1. BiScSb2Te6 (R3m, No. 160), Pb incorporated on the Bi sublattice (Pb_Bi), 1 in 4: PBEsol calculated widest gap near the Fermi level 0.279 eV, calculated gap between filled and empty levels 0.000 eV
2. WNb2S4Se2 (Cm, No. 8), 2D sheet, 2 layers: r2SCAN+D3(BJ) mean distance to the nearest neighbour 2.453 Å, height between the outermost atoms 9.461 Å, mean spacing of the layers 6.203 Å
3. intermetallic YTa2Ni9 (R-3m, No. 166), neutral Ni vacancy (V_Ni) (10-fold site), 36-atom cell: HSE06 density of states within about 0.4 eV of the Fermi level 0.594 states/eV per atom
4. intermetallic Mo3Co3Al2 (R32, No. 155), Pb incorporated on the Al sublattice (Pb_Al), 1 in 8: r2SCAN substitution energy 2.39 eV
5. lanthanum ruthenium silicide LaRuSi2 (P21/m, No. 11), (010) surface plane, 4.1 Å film: HSE06 work function 3.39 eV
6. scandium zirconium nitride Sc2Zr2N3, slab cut parallel to the (001) plane, about 11 Å thick (on the ordered crystal's own axes), with Sn for the outermost Zr: r2SCAN calculated band gap 0.00 eV
7. magnesium cadmium zinc sulfide MgCdZn2S4 (I-42m, No. 121), Hg incorporated on the Zn sublattice (Hg_Zn), 1 in 8: HISS calculated widest gap near the Fermi level 3.414 eV, calculated gap between filled and empty levels 3.414 eV
8. intermetallic HfZrAl (P63/mmc, No. 194): LDA density of states within about 0.4 eV of the Fermi level 0.877 states/eV per atom, energy of mixing from Zr2Al and Hf2Al in the P63/mmc structure 8.689 meV/atom
9. ZnCd3S3Se (Cm, No. 8): r2SCAN mean electron mass 0.15 electron masses
10. CdAg2GeTe3S (P1, No. 1): HSE06 density 5.657 g/cm³, mean distance to the nearest neighbour 2.512 Å, lattice constant a 6.262 Å, lattice constant b 6.328 Å, lattice constant c 7.413 Å, mean distance from Te to its 4 nearest neighbours 2.764 Å
11. cesium sodium mercury telluride CsNaHgTe2 (C2/m, No. 12), neutral Na vacancy (V_Na), 30-atom cell: r2SCAN mean outward shift of the defect site's first shell of neighbours -0.025 Å, largest shift of a host atom 0.268 Å
12. lithium magnesium manganese fluoride Li2MgMnF6 (R3, No. 146), neutral Mg vacancy (V_Mg), 40-atom cell: r2SCAN+rVV10 net spin moment of the cell 18 μB, largest spin moment on one atom 4.386 μB
13. ytterbium nickel phosphide YbNi2P2 (I4/mmm, No. 139), (100) surface plane, 9.6 Å film: HSE06 density of states within about 0.2 eV of the Fermi level 0.348 states/eV per atom
14. Ba2Zn2GeSn (P-6m2), Bi substituting for Sn, 1 in 4: LDA density of states within about 0.4 eV of the Fermi level 0.396 states/eV per atom
15. Al2GaB2P3N2 (Imm2, No. 44): PET-MAD-S 1.6 (machine-learned potential) energy of formation -0.26 eV per atom
16. Zn2MnBa2As2O2 (I4/mmm, No. 139), neutral Zn vacancy (V_Zn), 36-atom cell: r2SCAN density of states within about 0.4 eV of the Fermi level 0.161 states/eV per atom, spin polarisation near the Fermi level 33.15 %, net spin moment of the cell 18.67 μB, largest spin moment on one atom 4.101 μB
17. half-Heusler TiPtGe (F-43m), Co substituting for Ti, 1 in 8: WC (remark: doubtful: the moment doesn't fit the electron count, so bands are partly filled on this k-mesh) net spin moment of the cell 3.859 μB, largest spin moment on one atom 2.176 μB
18. yttrium gallium germanide Y3Ga2Ge2 (C2/m, No. 12): HSE06 density of states within about 0.4 eV of the Fermi level 0.414 states/eV per atom, shear modulus (Hill average) 53.36 GPa, Young's modulus (Hill average) 130.7 GPa, Poisson's ratio (Hill average) 0.225, longitudinal speed of sound in a polycrystal 5.044 km/s, transverse speed of sound in a polycrystal 3.006 km/s
19. intermetallic Pt4Cu (I4/m, No. 87): LDA density of states within about 0.2 eV of the Fermi level 1.289 states/eV per atom
20. intermetallic Hf3Au5 (P4/mmm, No. 123), neutral Au vacancy (V_Au) (site 3 of 3), 32-atom cell, Au-rich: r2SCAN defect formation energy 1.50 eV
21. Sc6GeAs2Te3 (P-1), neutral As-on-Te antisite (site 2 of 2), 36-atom cell, from the pure elements: MACE-MPA-0 (machine-learned potential) defect formation energy -0.02 eV
22. intermetallic LaPdNi4 (Cmmm, No. 65), neutral Ni vacancy (V_Ni) (8-fold site), 36-atom cell, from the pure elements: r2SCAN+rVV10 (remark: doubtful: a label or description may not fit the structure that was computed) defect formation energy 1.70 eV
23. AsNF2 (Cmc21, No. 36): HSE06+D3 volume 15.6 Å³ per atom
24. (11-20)-oriented RbSbTe2 surface (R3m, No. 160), 4.4 Å film: PBEsol calculated smallest direct gap 1.649 eV
25. Al3Ga3P2As4 (Pm, No. 6): optB88-vdW (remark: doubtful: it includes the strain energy of another functional's geometry) energy of formation -0.49 eV per atom
26. strontium calcium lanthanum telluride Sr2Ca3LaTe6 (C2/m, No. 12), neutral Te vacancy (V_Te) (next to 3 Ca and 3 Sr), 36-atom cell, from the pure elements: WC (remark: doubtful: it includes the strain energy of another functional's geometry) defect formation energy 4.55 eV
27. RbScHgF6 (P312): PBEsol bulk modulus 26 GPa
28. PdNiAuIn2 (P3m1), neutral Au-on-Ni antisite (next to 1 Au, 7 In and 3 Ni), 30-atom cell: r2SCAN mean outward shift of the defect site's first shell of neighbours 0.072 Å, largest shift of a host atom 0.144 Å
29. intermetallic Ti3In (Pm-3m, No. 221): BLYP density of states within about 0.4 eV of the Fermi level 1.463 states/eV per atom
30. niobium molybdenum selenide NbMo2Se6 (Cm, No. 8), 2D sheet, 2 layers: HSEsol calculated band gap 0.00 eV
31. Ti3Ir (Immm), (010) surface, 8.8 Å film: HSE06 (remark: doubtful: it includes the strain energy of another functional's geometry) surface energy 2.27 J/m²
32. tetragonal perovskite MnKF3 (I4/mcm, No. 140): PBEsol+DMFT largest lasting moment of a d shell in the paramagnet 4.910 μB, largest instantaneous moment of a d shell 4.919 μB